Computed values

compound & case & method & remark & absolute IR intensity A per cell (E-field perpendicular to the surface) [km/mol] \\
\hline
α-cristobalite SiO$_2$(101) with a single-silanol density of 4.9 nm⁻² & band of the O-H stretch of hydrogen-bonded OH bonded to Ge (the higher in wavenumber of 2 such; one mode per cell) at the reacting site before the step Ge-O-H* + Hf(NMe2)4 → Ge-O-Hf(NMe2)3* + HNMe2 (earlier: GeCl4 binds at O-H and loses Cl as HCl, then H2O replaces the grafted group's Cl with OH, releasing HCl (three times)), A$_{cell}$ = 1.6 nm² & rev-vdW-DF2 & not checked against measurements & 100 \\